DFT results

Compound  Symmetry  Method  Elastic constant C33 [GPa]  Elastic constant C44 [GPa]  Voigt-Reuss-Hill Poisson ratio ν_VRH  Longitudinal sound velocity v_l (polycrystalline) [km s⁻¹]  Transverse sound velocity v_t of the polycrystalline aggregate [km s⁻¹]  Debye temperature derived from elastic moduli [K]
hexagonal Ti4InC2P  P-6m2, hexagonal  DFT-PBEsol  295.8  117.9  0.221  7.404  4.429  613.2
tetragonal Sc5SbTe4  I4/m, tetragonal  DFT-PBEsol  171.2  17.87  0.298  4.433  2.379  272.5
rhombohedral PtPd3Cu3  R-3, rhombohedral  DFT-PBEsol  322.9  50.84  0.367  4.691  2.150  304.1
tetragonal LaNiSiN  P4/nmm, tetragonal  DFT-PBEsol  288.0  78.41  0.296  6.066  3.263  440.7